When Pb substituting for P in HgAsP [P3m1] (1 in 9) is calculated with r²SCAN+D3(BJ), the cell parameter a is 3.489 angstrom, the cell length c is 7.044 angstrom, the average distance from the dopant site to its 3 nearest neighbors is 2.832 angstrom and the relative change in mean atomic volume is -0.928 %.